Computed values

We ran DFT (PBEsol) on Al3B4N7 (R3m) (-1% uniaxial strain parallel to [11-20]) and found that its hole effective mass mh* harmonically averaged over directions is 1.005 m_e, its elastic strain energy is 1.078 meV per atom and its longitudinal stress in uniaxial tension (+) or compression (−) is -4.247 GPa.
When CO2-III (Cmce) (at 6 GPa) is calculated with r2SCAN+D3(BJ), the hole effective mass mh* harmonically averaged over directions is 2.050 m_e.
We ran r2SCAN+D3(BJ) on HfS3 (P2_1/m) (-3% uniaxial strain parallel to [100]) and found that its hole effective mass mh* harmonically averaged over directions is 0.715 m_e, its elastic strain energy is 7.557 meV per atom and its longitudinal stress in uniaxial tension (+) or compression (−) is -4.080 GPa.
When gamma-MgH2 (Pbcn) (+1.6% uniaxial strain along [010], other dimensions held) is calculated with r2SCAN+D4, the hole effective mass mh* harmonically averaged over directions is 1.191 m_e, the elastic strain energy is 0.573 meV per atom and the longitudinal stress in uniaxial tension (+) or compression (−) is 1.436 GPa.
When C18H16N2O4 (P-1) (at 3 gigapascals) is calculated with r2SCAN+D3(BJ)-ATM (remark: doubtful), the hole effective mass mh* harmonically averaged over directions is 3.660 m_e.
We ran DFT (r2SCAN) on double perovskite AlO6Sr2Ta (Fm-3m) ((110) in-plane biaxial strain of +0.5%) (remark: doubtful) and found that its hole effective mass mh* harmonically averaged over directions is 1.145 m_e.
When SSe (P1) (+3% equibiaxial strain in (001), other strain components zero) is calculated with r2SCAN+D3(BJ) (remark: doubtful: it relaxed to a cell whose proportions differ from the given one's by over 8%), the hole effective mass mh* harmonically averaged over directions is 0.681 m_e, the elastic strain energy is 2.526 meV per atom and the avg. in-plane stress (+ = tension) is 0.570 GPa.
We ran DFT (PBEsol) on O4SrW (P2/c) and found that its hole effective mass mh* harmonically averaged over directions is 1.807 m_e.
When MgZnPbCrO6 (R3) is calculated with PBEsol+SOC, the hole effective mass mh* harmonically averaged over directions is 1.235 m_e.
We ran PBEsol+D3 on InGaZnO4 (R3m) (+1% biaxial strain in the (10-10) plane) (remark: doubtful) and found that its hole effective mass mh* harmonically averaged over directions is 1.107 m_e.
We ran rev-vdW-DF2 on HfMo2S8 (P-3m1) and found that its hole effective mass mh* harmonically averaged over directions is 0.665 m_e.
When Al2NbO8V (Pmma) ((001) in-plane biaxial strain of +2.4%) is calculated with DFT (r2SCAN), the hole effective mass mh* harmonically averaged over directions is 1.518 m_e.
When C6H2Cl2O4 (P2_1/c) ((001) in-plane biaxial strain of +2%) is calculated with r2SCAN+D3(BJ), the hole effective mass mh* harmonically averaged over directions is 3.022 m_e, the elastic strain energy is 0.835 meV per atom and the avg. in-plane stress (+ = tension) is 0.513 GPa.
When AlGaSe3 (Cmc2_1) (-1% uniaxial strain parallel to [001]) is calculated with BEEF-vdW, the hole effective mass mh* harmonically averaged over directions is 0.848 m_e, the elastic strain energy is 0.414 meV per atom and the longitudinal stress in uniaxial tension (+) or compression (−) is -0.498 GPa.
We ran DFT (PBEsol) on gahnite (Al2O4Zn) (-1% uniaxial strain parallel to [110]) (remark: doubtful) and found that its hole effective mass mh* harmonically averaged over directions is 0.974 m_e.
When AuK5O2Se (P4/mmm) is calculated with DFT (r2SCAN) (remark: doubtful), the hole effective mass mh* harmonically averaged over directions is 2.274 m_e.
When InAl5AsSb5 (P3m1) is calculated with WC, the hole effective mass mh* harmonically averaged over directions is 0.137 m_e.
We ran DFT (r2SCAN) on Lu2ScAuO6 (P-1) and found that its hole effective mass mh* harmonically averaged over directions is 1.739 m_e.
When AlO6Pb2Ta (R-3) is calculated with r2SCAN+rVV10, the hole effective mass mh* harmonically averaged over directions is 0.585 m_e.
We ran DFT (PBEsol) on GeSSnTe (Pm) (-1.5% uniaxial strain parallel to [010]) (remark: doubtful: the gap is so narrow that the bands may be inverted) and found that its hole effective mass mh* harmonically averaged over directions is 0.292 m_e.
We ran DFT (LDA) on CaGe2MgP4 (I-4) and found that its hole effective mass mh* harmonically averaged over directions is 0.317 m_e.
When HZn2PS5 (P-1) is calculated with mBJ, the hole effective mass mh* harmonically averaged over directions is 1.555 m_e.
When Lu2N3OTa (Immm) is calculated with DFT (r2SCAN), the hole effective mass mh* harmonically averaged over directions is 0.277 m_e.
We ran DFT (PBEsol) on tetragonal O3SnSr (I4/mcm) (-1.2% uniaxial strain parallel to [110]) (remark: doubtful) and found that its hole effective mass mh* harmonically averaged over directions is 1.917 m_e.